DFT results

With MACE-MPA-0 (machine-learned potential), we obtain for RuCo2PtSi8 [#10] a bulk modulus of 165 GPa.
With PET-MAD-S 1.6 (machine-learned potential), we obtain for Ga6SbPSe4 [#12] a lowest optical phonon at the zone centre (negative if imaginary) of 12.79 cm⁻¹.
With DFT-PBE, we obtain for Ga7Te10 [#155] (+1% biaxial strain in the (0001) plane) a hole mass (harmonic mean over directions) of 2.292 m_e, an energy relative to the unstrained cell of 0.433 meV/atom and a mean in-plane stress, positive in tension of 0.320 GPa.
Calculations on SrZrSe3 [#194] (at 2 GPa) with DFT-r2SCAN yield a lattice constant a of 6.993 Å, a lattice constant c of 6.308 Å, a density of 5.169 g/cm³, a mean distance to the nearest neighbour of 2.827 Å, a shortest distance from Zr to its first shell of neighbours of 2.659 Å and a longest distance from Zr to its first shell of neighbours of 2.659 Å.
With DFT-r2SCAN, we obtain for PtNi3Ge2Si2 [#6] (remark: doubtful: it includes the strain energy of another functional's geometry) a formation energy of -0.42 eV/atom.
With DFT (LDA), we obtain for K3Cu3As2 [#166] (+3% biaxial strain in the (0001) plane, other dimensions held) a hole mass (harmonic mean over directions) of 0.853 m_e, an energy relative to the unstrained cell of 8.292 meV/atom and a mean in-plane stress, positive in tension of 1.817 GPa.
Calculations on CoGa2 [#123] with DFT-PBE yield a mean distance to the nearest neighbour of 2.511 Å, a lattice constant a of 2.775 Å, a lattice constant c of 5.708 Å and a mean distance from the Co site to its 12 nearest neighbours of 2.599 Å.
Calculations on PbSnO2 [R3m] with DFT-PBEsol yield a computed smallest direct gap of 1.338 eV.
With DFT-PBE, we obtain for Fe3Ni5 [#25] (+1% biaxial strain in the (001) plane, other dimensions held) a mean distance to the nearest neighbour of 2.499 Å, a shortest distance from Ni to its first shell of neighbours of 2.484 Å and a longest distance from Ni to its first shell of neighbours of 2.588 Å.
With PET-OMAD-S (machine-learned potential), we obtain for Ti4Fe2O [#12] a lowest optical phonon at the zone centre (negative if imaginary) of 79.35 cm⁻¹.
With PBE+D3, we obtain for BiSb3Se6 [R3m] a volume of 27.7 Å³/atom.
Calculations on VSnTe4 [P3m1] (spins alternating (0001) planes) with PBE+D3(BJ) yield a lattice constant a of 3.942 Å, a lattice constant c of 12.34 Å, a density of 6.799 g/cm³ and a mean distance to the nearest neighbour of 2.832 Å.